rock-salt scandium phosphide(001), 8.0 Å thick
functional: DFT-PBE
mean nearest-neighbor separation: 2.612 Å
height difference between the highest and lowest nuclei in the film: 5.444 Å
shortest nearest-neighbor distance: 2.567 Å

Y3Sc2InN6, (010)-oriented slab, t_film ≈ 7 Å, surface ∥ parent {110}_tet, La replacing the outermost Y
functional: DFT-PBE
mean nearest-neighbor separation: 2.306 Å
thickness between the outermost atoms: 5.621 Å
first-neighbor distance from a substitutional site to the film's host atoms: 2.409 Å